Computed values

compound & space group & case & theory & remark & isotropic part of the ¹¹⁵In hyperfine interaction [MHz] & ¹¹⁵In anisotropic HF coupling A_aniso (A∥ = A_iso + 2A_aniso) [MHz] \\
\hline
bixbyite In2O3 & Ia-3 & Mo on In's site next to interstitial F, charge +1, spin 1/2, on the In site with 6 O at a mean 2.19 Å, about C1 symmetry, nucleus: In with 6 O at 2.13 to 2.22 Å, 3.42 Å from the atom with the most spin & HSE06 & the isotropic part lacks core polarization & 133 & 2.04 \\
IGZO (InGaZnO₄) & P2/m & Re_Ga, Ga and Zn ordered in rows, charge +1, spin 3/2, about C1 symmetry, nucleus: In with 6 O at 2.13 to 2.25 Å, 3.7 Å from the atom with the most spin & DD-PBE0 on HSE06 geometries & the isotropic part lacks core polarization & 27.1 & 1.44 \\